Computed values

Formula; Symmetry; Case; Method; Remark; Result
Pd4Zn2GaSn; P4/mmm, #123; -; PBEsol; -; electronic density of states near the Fermi level (within about 0.2 eV) 0.392 states/eV per atom
LiYTe2; P4/mmm; -; TPSS; -; "electronic density of states near the Fermi level (within about 0.2 eV) 0.168 states/eV per atom; Fermi velocity averaged over the Fermi surface 2.704 10⁵ m/s"
CsCl-type LaCd; Pm-3m; -; BEEF-vdW; -; "electronic density of states near the Fermi level (within about 0.2 eV) 1.435 states/eV per atom; Fermi velocity averaged over the Fermi surface 2.735 10⁵ m/s; orientationally averaged unscreened plasma frequency 3.695 eV; ⟨ρλ⟩ (orientational average) 14.01 10⁻¹⁶ Ω m²"
Zr2GaSb3; P-4m2; +2.4% shear strain between [100] and [001]; PBEsol; -; "electronic density of states near the Fermi level (within about 0.2 eV) 0.364 states/eV per atom; strain energy 2.512 meV/atom; σ_shear 1.524 GPa"
W3IrPt2; P4/mmm, #123; fixed Nb3IrPt2 cell; WC; -; electronic density of states near the Fermi level (within about 0.2 eV) 0.761 states/eV per atom
RhNiAs; F-43m; -; vdW-DF3-opt1; -; "electronic density of states near the Fermi level (within about 0.2 eV) 0.631 states/eV per atom; Fermi velocity averaged over the Fermi surface 4.035 10⁵ m/s"
LaZrZn2Sb2; P-3m1; -; AM05; doubtful: it relaxed to a cell whose proportions differ from the given one's by over 8%; electronic density of states near the Fermi level (within about 0.2 eV) 0.590 states/eV per atom
Zn3Al; C2/m; +2% biaxial strain in the (010) plane; r2SCAN; -; electronic density of states near the Fermi level (within about 0.2 eV) 0.285 states/eV per atom
W2S; P4/nmm, #129; -; GFN1-xTB (tight binding); doubtful: it relaxed to a cell whose proportions differ from the given one's by over 8%; electronic density of states near the Fermi level (within about 0.2 eV) 0.758 states/eV per atom
ordered W2.5Mo0.5Al; P-4m2, #115; -; optB88-vdW; -; electronic density of states near the Fermi level (within about 0.2 eV) 0.444 states/eV per atom
HfTi2Cu3; P-3m1, #164; fixed HfTi2Zn3 cell; r2SCAN; -; "electronic density of states near the Fermi level (within about 0.2 eV) 0.635 states/eV per atom; spin polarization around the Fermi energy 6.74 %; largest local magnetic moment (spin contribution) 0.957 μB"
ScAuAg; I4mm; +1% uniaxial strain along [110]; LDA; -; "electronic density of states near the Fermi level (within about 0.2 eV) 0.365 states/eV per atom; Fermi velocity averaged over the Fermi surface 5.464 10⁵ m/s; strain energy 1.062 meV/atom; σ_uniaxial (tensile > 0) 2.055 GPa"